Computed values

gas-phase reaction SiMe4 + H2S → SiMe3(SH) + CH4 by transition-state theory on PBE0-D3(BJ) (remark: not checked against measurements; the barrier from the reactants' complex may be much higher) -> log10 of the rate per molecule in s⁻¹ under 100 Pa of the co-reactant (200 °C) -19.2, log10 of the rate per molecule in s⁻¹ under 100 Pa of the co-reactant (300 °C) -15.2, log10 of the rate per molecule in s⁻¹ under 100 Pa of the co-reactant (400 °C) -12.5
gas-phase reaction SnEt4 + H2O → SnEt3(OH) + C2H6 by transition-state theory on r2SCAN-D4//PBE0-D3(BJ) (remark: not checked against measurements; the barrier from the reactants' complex may be much higher) -> log10 of the rate per molecule in s⁻¹ under 100 Pa of the co-reactant (200 °C) -10.4, log10 of the rate per molecule in s⁻¹ under 100 Pa of the co-reactant (300 °C) -8.1, log10 of the rate per molecule in s⁻¹ under 100 Pa of the co-reactant (400 °C) -6.5
gas-phase reaction VO(OiPr)3 + H2O → VO(OH)(OiPr)2 + iPrOH by transition-state theory on ωB97M-V//PBE0-D3(BJ) (remark: not checked against measurements; the barrier from the reactants' complex may be much higher) -> log10 of the rate per molecule in s⁻¹ under 100 Pa of the co-reactant (200 °C) -2.8, log10 of the rate per molecule in s⁻¹ under 100 Pa of the co-reactant (300 °C) -1.8, log10 of the rate per molecule in s⁻¹ under 100 Pa of the co-reactant (400 °C) -1.1
gas-phase reaction Co(EtCp)2 + H2O → Co(EtCp)(OH) + EtCpH by transition-state theory on PBE0-D3(BJ) (remark: not checked against measurements; a ground state's spin is unsure; the products need a change of spin; the barrier from the reactants' complex may be much higher) -> log10 of the rate per molecule in s⁻¹ under 100 Pa of the co-reactant (200 °C) -9.0, log10 of the rate per molecule in s⁻¹ under 100 Pa of the co-reactant (300 °C) -7.0, log10 of the rate per molecule in s⁻¹ under 100 Pa of the co-reactant (400 °C) -5.6
gas-phase reaction RuCp2 + HF → RuCpF + CpH by transition-state theory on CCSD(T)//PBE0-D3(BJ) (remark: not checked against measurements; the saddle lies below the separated products; the barrier from the reactants' complex may be much higher) -> log10 of the rate per molecule in s⁻¹ under 100 Pa of the co-reactant (200 °C) -19.5, log10 of the rate per molecule in s⁻¹ under 100 Pa of the co-reactant (300 °C) -14.4, log10 of the rate per molecule in s⁻¹ under 100 Pa of the co-reactant (400 °C) -10.9
gas-phase reaction Rh(C5Me5)(cod) + NH3 → Rh(NH2)(cod) + C5Me5H, cod: 1,5-cyclooctadiene by transition-state theory on ωB97M-V//PBE0-D3(BJ) (remark: not checked against measurements; the saddle lies below the separated products; the barrier from the reactants' complex may be much higher) -> log10 of the rate per molecule in s⁻¹ under 100 Pa of the co-reactant (200 °C) -19.4, log10 of the rate per molecule in s⁻¹ under 100 Pa of the co-reactant (300 °C) -15.8, log10 of the rate per molecule in s⁻¹ under 100 Pa of the co-reactant (400 °C) -13.2
the gas-phase reaction BMe3 + NH3 → BMe2(NH2) + CH4 by transition-state theory on CCSD(T)//PBE0-D3(BJ) (remark: not checked against measurements; the barrier from the reactants' complex may be much higher) -> log10 of the rate per molecule in s⁻¹ under 100 Pa of the co-reactant (200 °C) -9.3, log10 of the rate per molecule in s⁻¹ under 100 Pa of the co-reactant (300 °C) -7.3, log10 of the rate per molecule in s⁻¹ under 100 Pa of the co-reactant (400 °C) -5.8
the gas-phase reaction CuCp + H2O → Cu(OH) + CpH by transition-state theory on CCSD(T)//PBE0-D3(BJ) (remark: not checked against measurements; the saddle lies below the separated products; a large T1 diagnostic; the barrier from the reactants' complex may be much higher) -> log10 of the rate per molecule in s⁻¹ under 100 Pa of the co-reactant (200 °C) -1.9, log10 of the rate per molecule in s⁻¹ under 100 Pa of the co-reactant (300 °C) -0.2, log10 of the rate per molecule in s⁻¹ under 100 Pa of the co-reactant (400 °C) 1.0
gas-phase reaction SiMe2Cl2 + HF → SiMe2FCl + HCl by transition-state theory on ωB97M-V//PBE0-D3(BJ) (remark: not checked against measurements; the barrier from the reactants' complex may be much higher) -> log10 of the rate per molecule in s⁻¹ under 100 Pa of the co-reactant (200 °C) -9.1, log10 of the rate per molecule in s⁻¹ under 100 Pa of the co-reactant (300 °C) -7.0, log10 of the rate per molecule in s⁻¹ under 100 Pa of the co-reactant (400 °C) -5.6
the gas-phase reaction Ir(iPr-amd)(C2H4)2 + NH3 → Ir(NH2)(C2H4)2 + HiPr-amd, iPr-amd: N,N'-diisopropylacetamidinato by transition-state theory on r2SCAN-D4//PBE0-D3(BJ) (remark: not checked against measurements; the saddle lies below the separated products; the barrier from the reactants' complex may be much higher) -> log10 of the rate per molecule in s⁻¹ under 100 Pa of the co-reactant (200 °C) -4.0, log10 of the rate per molecule in s⁻¹ under 100 Pa of the co-reactant (300 °C) -1.6, log10 of the rate per molecule in s⁻¹ under 100 Pa of the co-reactant (400 °C) 0.1
gas-phase reaction Hf(NEtMe)4 + HF → HfF(NEtMe)3 + HNEtMe by transition-state theory on ωB97M-V//PBE0-D3(BJ) (remark: not checked against measurements; the reactants first form a complex; a lower saddle may have been missed; the barrier from the reactants' complex may be much higher; at the collision or kT/h limit) -> log10 of the rate per molecule in s⁻¹ under 100 Pa of the co-reactant (200 °C) 6.9
gas-phase reaction Si(nPr)Cl3 + NH3 → SiCl3(NH2) + C3H8 by transition-state theory on PBE0-D3(BJ) (remark: not checked against measurements; the barrier from the reactants' complex may be much higher) -> log10 of the rate per molecule in s⁻¹ under 100 Pa of the co-reactant (200 °C) -19.3, log10 of the rate per molecule in s⁻¹ under 100 Pa of the co-reactant (300 °C) -15.5, log10 of the rate per molecule in s⁻¹ under 100 Pa of the co-reactant (400 °C) -12.8
the gas-phase reaction Ta(OMe)5 + NH3 → Ta(NH2)(OMe)4 + MeOH by transition-state theory on CCSD(T)//PBE0-D3(BJ) (remark: not checked against measurements; the saddle lies below the separated products; the barrier from the reactants' complex may be much higher) -> log10 of the rate per molecule in s⁻¹ under 100 Pa of the co-reactant (200 °C) 0.0, log10 of the rate per molecule in s⁻¹ under 100 Pa of the co-reactant (300 °C) 0.3, log10 of the rate per molecule in s⁻¹ under 100 Pa of the co-reactant (400 °C) 0.6
the gas-phase reaction SiH3(NEt2) + HF → SiH2F(NEt2) + H2 by transition-state theory on r2SCAN-D4//PBE0-D3(BJ) (remark: not checked against measurements; the barrier from the reactants' complex may be much higher) -> log10 of the rate per molecule in s⁻¹ under 100 Pa of the co-reactant (200 °C) -6.5, log10 of the rate per molecule in s⁻¹ under 100 Pa of the co-reactant (300 °C) -5.0, log10 of the rate per molecule in s⁻¹ under 100 Pa of the co-reactant (400 °C) -3.9
gas-phase reaction Mo(MeCp)(CO)2(NO) + NH3 → Mo(NH2)(CO)2(NO) + MeCpH by transition-state theory on ωB97M-V//PBE0-D3(BJ) (remark: not checked against measurements; the saddle lies below the separated products; the barrier from the reactants' complex may be much higher) -> log10 of the rate per molecule in s⁻¹ under 100 Pa of the co-reactant (200 °C) -16.2, log10 of the rate per molecule in s⁻¹ under 100 Pa of the co-reactant (300 °C) -13.0, log10 of the rate per molecule in s⁻¹ under 100 Pa of the co-reactant (400 °C) -10.7
gas-phase reaction TiCp(OMe)3 + SiH4 → TiCpH(OMe)2 + SiH3(OMe) by transition-state theory on ωB97M(2)//PBE0-D3(BJ) (remark: not checked against measurements) -> log10 of the rate per molecule in s⁻¹ under 100 Pa of the co-reactant (200 °C) -4.1, log10 of the rate per molecule in s⁻¹ under 100 Pa of the co-reactant (300 °C) -3.1, log10 of the rate per molecule in s⁻¹ under 100 Pa of the co-reactant (400 °C) -2.4